{"formula": "amorphous Al2O3 with a surface fluorine density of 7.2 nm⁻²", "case": "C atom (bonded to 3 H and Ga; one of 2 alike) of intact adsorbed GaMe3, adsorbed at a surface density of 0.90 × 10¹⁴ per cm²", "xc": "r²SCAN+rVV10", "remark": "one small patch, and a learned potential made the glass; the surface is metastable, as it has a lower form; at best metastable, as a reacted form is lower; a bond of the surface opens", "bond distance R(C–H) [Å]": 1.09, "bond distance R(C–Ga) [Å]": 1.93, "vertical offset Δz from the highest non-H atom of the pre-adsorption surface [Å]": 0.7}
{"formula": "decomposition of surface-bound CH2C(O)CCO to surface-bound CHC(O)CCO and hydrogen adatom on Ir(211)", "xc": "optB88-vdW//rev-vdW-DF2", "remark": "the same calculation in rev-vdW-DF2 missed its lab check", "activation energy from the adsorbed reactant [eV]": 0.67}